{"compound": "CoCu3Al3", "space_group": "No. 160", "system": "(0001) plane strained biaxially by +2.4%, remaining dimensions unchanged", "method": "MACE-MPA-0 (machine-learned potential)", "energy relative to the unstrained cell [meV/atom]": 10.55, "mean in-plane stress, positive in tension [GPa]": 5.067}
{"compound": "CuSn4", "space_group": "No. 68", "system": "(001) biaxial strain, ε = +1%", "method": "LDA", "energy relative to the unstrained cell [meV/atom]": 1.860, "mean in-plane stress, positive in tension [GPa]": 1.303}
{"compound": "ordered In0.4Ga0.6Sb", "space_group": "No. 160", "system": "(0001) biaxial strain, ε = -2%", "method": "SevenNet-l3i5 (machine-learned potential)", "energy relative to the unstrained cell [meV/atom]": 5.047, "mean in-plane stress, positive in tension [GPa]": -1.236}
{"compound": "ScInAl2N4", "space_group": "No. 6", "system": "+2.4% uniaxial deformation along [010]", "method": "PET-OMat-S (machine-learned potential)", "energy relative to the unstrained cell [meV/atom]": 4.564, "uniaxial stress, positive in tension [GPa]": 4.674}
{"compound": "TiC", "space_group": "P63/mmc", "system": "-2% biaxial strain in the (10-10) plane", "method": "PET-OMat-S (machine-learned potential)", "energy relative to the unstrained cell [meV/atom]": 10.20, "mean in-plane stress, positive in tension [GPa]": -6.821}
{"compound": "tetragonal MgF2", "system": "(001) biaxial strain, ε = -3.6%", "method": "r2SCAN+D3(BJ)", "energy relative to the unstrained cell [meV/atom]": 18.78, "mean in-plane stress, positive in tension [GPa]": -8.129}
{"compound": "normal spinel MgGa2O4", "system": "(001) biaxial strain, ε = -2%", "method": "GFN1-xTB (tight binding)", "energy relative to the unstrained cell [meV/atom]": 2.669, "mean in-plane stress, positive in tension [GPa]": -2.003}
{"compound": "24R-SiC", "system": "(0001) biaxial strain, ε = +1.2%", "method": "LDA", "remark": "doubtful", "energy relative to the unstrained cell [meV/atom]": 5.414}
{"compound": "Pt2InP", "space_group": "No. 31", "system": "+1% uniaxial deformation along [001]", "method": "PET-OMAD-S (machine-learned potential)", "energy relative to the unstrained cell [meV/atom]": 0.647, "uniaxial stress, positive in tension [GPa]": 1.271}
{"compound": "ordered Ge0.4375Si0.5625", "space_group": "No. 6", "system": "(010) biaxial strain, ε = +1.2%", "method": "Tersoff (force field)", "energy relative to the unstrained cell [meV/atom]": 3.585, "mean in-plane stress, positive in tension [GPa]": 2.215}
{"compound": "ordered GaTe0.5Se0.5", "space_group": "No. 186", "system": "(0001) plane strained biaxially by +3%, remaining dimensions unchanged", "method": "LDA", "energy relative to the unstrained cell [meV/atom]": 14.25, "mean in-plane stress, positive in tension [GPa]": 2.811}
{"compound": "ordered Mg0.6Zn0.4O", "space_group": "No. 166", "system": "+1.12% shear, axes [1-100] and [11-20]", "method": "SevenNet-l3i5+D3(BJ) (machine-learned potential)", "energy relative to the unstrained cell [meV/atom]": 0.349, "shear stress [GPa]": 1.044}
{"compound": "NiO", "space_group": "No. 131", "system": "+1% uniaxial deformation along [100]", "method": "SevenNet-l3i5 (machine-learned potential)", "energy relative to the unstrained cell [meV/atom]": 0.450, "uniaxial stress, positive in tension [GPa]": 1.291}
{"compound": "SnGe7Si2", "space_group": "R3m", "system": "+2% biaxial strain in the (0001) plane", "method": "PBE", "energy relative to the unstrained cell [meV/atom]": 7.695, "mean in-plane stress, positive in tension [GPa]": 2.619}
{"compound": "HfTiNbN3", "space_group": "No. 164", "system": "+3% uniaxial deformation along [0001]", "method": "PET-OMat-S (machine-learned potential)", "energy relative to the unstrained cell [meV/atom]": 7.677, "uniaxial stress, positive in tension [GPa]": 7.688}
{"compound": "Fe2Co2Ni", "space_group": "No. 107", "system": "+3.6% shear, axes [110] and [001]", "method": "MACE-MPA-0 (machine-learned potential)", "energy relative to the unstrained cell [meV/atom]": 6.124, "shear stress [GPa]": 4.706}
{"compound": "Ba3Al2Si2", "space_group": "No. 71", "system": "(010) plane strained biaxially by +3%, remaining dimensions unchanged", "method": "PBEsol", "remark": "doubtful", "energy relative to the unstrained cell [meV/atom]": 14.21}
{"compound": "Co2CuAl3", "space_group": "C2/m", "system": "-1.2% biaxial strain in the (001) plane", "method": "EAM (force field)", "remark": "doubtful: it relaxed to a cell whose proportions differ from the given one's by over 8%", "energy relative to the unstrained cell [meV/atom]": 2.074, "mean in-plane stress, positive in tension [GPa]": -1.988}
{"compound": "Co2Ag3Cu11", "space_group": "No. 156", "system": "under uniaxial strain of -2.4% in the [0001] direction, other dimensions fixed", "method": "EAM (force field)", "energy relative to the unstrained cell [meV/atom]": 5.560, "uniaxial stress, positive in tension [GPa]": -5.840}
{"compound": "PbSi5N8", "space_group": "R-3m", "system": "+1.5% biaxial strain in the (0001) plane, other dimensions held", "method": "PBE", "remark": "doubtful", "energy relative to the unstrained cell [meV/atom]": 7.629}
{"compound": "ordered In0.5Ga0.5Se", "system": "isolated sheet, biaxial in-plane strain ε = +2.25%", "method": "LDA", "energy relative to the unstrained cell [meV/atom]": 7.761, "mean in-plane stress, positive in tension [N/m]": 1.732}
{"compound": "W2MoO9", "space_group": "No. 65", "system": "(010) biaxial strain, ε = +2%", "method": "PET-OMat-S (machine-learned potential)", "energy relative to the unstrained cell [meV/atom]": 16.62, "mean in-plane stress, positive in tension [GPa]": 8.228}
{"compound": "In2AlGaMg2O8", "space_group": "No. 6", "system": "under uniaxial strain of +3% in the [001] direction, other dimensions fixed", "method": "PBE", "energy relative to the unstrained cell [meV/atom]": 7.044, "uniaxial stress, positive in tension [GPa]": 6.591}
{"compound": "Cu2ZnGeTe4", "space_group": "No. 121", "system": "(001) biaxial strain, ε = -0.5%", "method": "r2SCAN", "energy relative to the unstrained cell [meV/atom]": 0.329, "mean in-plane stress, positive in tension [GPa]": -0.378}
{"compound": "Hf2Ni3Si4", "space_group": "Cmce", "system": "+2% biaxial strain in the (001) plane", "method": "PET-MAD-S 1.6 (machine-learned potential)", "energy relative to the unstrained cell [meV/atom]": 10.15, "mean in-plane stress, positive in tension [GPa]": 5.931}
{"compound": "InGa3Al2N6", "space_group": "No. 8", "system": "(001) biaxial strain, ε = -2%", "method": "PBE", "energy relative to the unstrained cell [meV/atom]": 9.780, "mean in-plane stress, positive in tension [GPa]": -6.663}
{"compound": "Ni3Al4", "space_group": "No. 12", "system": "(100) biaxial strain, ε = -2.4%", "method": "EAM (force field)", "energy relative to the unstrained cell [meV/atom]": 10.23, "mean in-plane stress, positive in tension [GPa]": -5.082}
{"compound": "Au2CuSn3", "space_group": "No. 8", "system": "(010) biaxial strain, ε = -2%", "method": "r2SCAN", "energy relative to the unstrained cell [meV/atom]": 6.893, "mean in-plane stress, positive in tension [GPa]": -2.641}
{"compound": "Al4Sb3As", "space_group": "Amm2", "system": "+1.6% biaxial strain in the (001) plane, other dimensions held", "method": "PBE", "energy relative to the unstrained cell [meV/atom]": 5.153, "mean in-plane stress, positive in tension [GPa]": 1.786}
{"compound": "LiC", "space_group": "No. 71", "system": "(100) biaxial strain, ε = -2.25%", "method": "LDA", "energy relative to the unstrained cell [meV/atom]": 5.596, "mean in-plane stress, positive in tension [GPa]": -3.692}
{"compound": "ordered W0.75Mo0.25S2", "space_group": "No. 44", "system": "+3% shear, axes [001] and [010]", "method": "PET-OMat-S+D3(BJ) (machine-learned potential)", "energy relative to the unstrained cell [meV/atom]": 0.636, "shear stress [GPa]": 0.360}
{"compound": "Sc2InGaO6", "space_group": "No. 146", "system": "+1.2% uniaxial deformation along [11-20]", "method": "MACE-MPA-0 (machine-learned potential)", "energy relative to the unstrained cell [meV/atom]": 1.049, "uniaxial stress, positive in tension [GPa]": 2.400}